Calculated properties

Compound, Space group, System, Theory, Result
LiZrIrSn, F-43m, -, vdW-DF-cx, lowest Γ-point phonon frequency excluding acoustic modes (imaginary reported as negative) 157.1 1/cm
Ti2C, P42/mnm, on the lattice of Zr2C, DFT-PBEsol, "density of states within about 0.2 eV of the Fermi energy 0.897 states/eV per atom; Drude plasma energy ħω_p averaged over directions 3.202 eV; in-plane Drude plasma frequency 2.963 eV; ħω_p,c 3.633 eV; orientationally averaged ρλ figure of merit 12.96 10⁻¹⁶ Ω m²; ab-plane ρ × λ 15.08 10⁻¹⁶ Ω m²"